Simulation summary

r2SCAN meta-GGA predicts that K2NiF4-type Ba<sub>2</sub>ZrO<sub>4</sub> has a formation energy from the elements of -3.39 eV atom⁻¹.